Crystal, Functional, Remark, Migration energy of the Pd–vacancy pair on Ru sites along [1-100] [eV], Migration energy of the Pd–vacancy pair on Ru sites along [11-2-3] [eV]
Pd diffusion along the (11-22)[1-100] symmetric tilt grain boundary in hcp Ru, PBEsol, the same calculation in r2SCAN missed its lab check, 2.23, 1.40